crystal  functional  remark  thermochemical threshold Eth(0 K) [eV]
ion-pair process e⁻ + RhH(CO)₂ → [RhH(CO)]⁻ + [CO]⁺ + e⁻ (gas phase)  PBE0-D3(BJ)//ωB97X-D3(BJ)  not checked against measurements  14.49